Calculated properties

| formula | symmetry | method | remark | magnetization M [μ_B/atom] |
|---|---|---|---|---|
| TbNi3ZnSn | R3m | PBEsol | 4f moments left out | 0.0 |
| BaBe2Si2O7 | Pmn21 | r²SCAN | - | 0.0 |
| SnSi10N12 | I-43m | r²SCAN | - | 0.0 |
| orthorhombic indium monosulfide | - | r2SCAN+rVV10 | - | 0.0 |
| ZrS2Cl2 | P21/c | HSE06+D3 | - | 0.0 |
| CsScO2 | R-3m | r²SCAN | - | 0.0 |
| AuTh2N2H | R3m | r2SCAN+rVV10 | - | 0.0 |
| rock-salt RbI | Fm-3m | r2SCAN+rVV10 | - | 0.0 |
| NbPS | Immm | r²SCAN | - | 0.0 |
| NiRhAl2 | Fm-3m | PBE | - | 0.0 |
| CaBeZnAs2 | P-3m1 | r2SCAN+rVV10 | - | 0.0 |
| PoOBr2 | C2/m | r2SCAN+rVV10 | - | 0.0 |
| Y3AlO6 | Cmc21 | r²SCAN | - | 0.0 |
| Ba2AsI | R-3m | r²SCAN | - | 0.0 |
| AcInTe2 | Fm-3m | r2SCAN+rVV10 | - | 0.0 |
| Er2Ni2I | P63/mmc | r²SCAN | 4f moments left out | 0.0 |
| barium phosphide | Pnma | r2SCAN+rVV10 | - | 0.0 |
| NbO2I | P21/m | r2SCAN+D4 | - | 0.0 |
| Cu2CdSnTe4 | I-42m | HSE06+D3 | - | 0.0 |
| Th3ZrS4 | Cmmm | r²SCAN | - | 0.0 |
| MgGa2Se4 | I-42m | HSE06+D3 | - | 0.0 |
| SmOs2B2 | Fddd | r²SCAN | 4f moments left out | 0.0 |
| KCoO2 | P4/nmm | r2SCAN+U | - | 0.0 |
| CePH | P63/mmc | r2SCAN+rVV10 | - | 0.0 |
| IrSb | P63/mmc | r²SCAN | - | 0.0 |
| SmScMg2 | Fm-3m | r²SCAN | 4f moments left out | 0.0 |
| wurtzite-derived beryllium silicon nitride | - | r2SCAN+rVV10 | - | 0.0 |
| SrB2S4 | R-3 | r²SCAN | - | 0.0 |
| Rb2Zn3O4 | Iba2 | r2SCAN+rVV10 | - | 0.0 |
| LiReO2F4 | P-421m | r2SCAN+rVV10 | - | 0.0 |
| niobium oxytrifluoride | R32 | r2SCAN+rVV10 | - | 0.0 |
| lead bromide iodide | P-3m1 | r2SCAN+rVV10 | - | 0.0 |